crystal, space group, method, average nearest-neighbor distance at the 3-coordinate Ga site [angstrom]
monoclinic Ga₂Sb₂Se₃Te₃, Cm, PBE+D3(BJ), 2.571
monoclinic GaB₅N₃As₃, Cm, DFT (PBEsol), 2.100
NaMgGaO3, C2/c, r2SCAN meta-GGA, 1.782
monoclinic GaB₅N₄P₂, Cm, rev-vdW-DF2, 1.833